## a single Ga adatom on bare Si(100), with buckled dimers (p(2×2))
HSE06//r²SCAN+rVV10 results
remark: the same calculation in r2SCAN+rVV10 missed its lab check on barriers; may depend on the cell and k-mesh
hopping diffusion barrier in the easiest direction: 0.358 eV
hopping diffusion barrier in the second easiest direction: 0.492 eV

## substitutional Pt on one Si site 3.1 Å below the Si-terminated C54-TiSi₂(111) surface, lattice constants ordered a < b < c
rev-vdW-DF2 results
remark: this method missed its lab check on pure metals; the clean surface is partly reconstructed
substitution energy (Pt taken from solid Pt, Si returned to solid Si): 0.07 eV
segregation energy (from the like site 4.4 Å deep, negative if this site is favored): -0.25 eV